DFT results

Al5P2As3 [Imm2] was studied in DFT (r2SCAN), where its computed band gap equals 1.67 eV. IrNiGeSi [#26] (-1.5% strain applied along the [010] axis) was studied in DFT (r2SCAN), where its computed band gap equals 0.00 eV. KMgBO3 [#194] was studied in PBE0@PBE, where its computed band gap equals 6.86 eV. NaLiMn2S4 [#25] (under biaxial strain of +1% in the (001) plane) was studied in DFT (PBE) (remark: not the ground state), where its computed band gap equals 0.00 eV.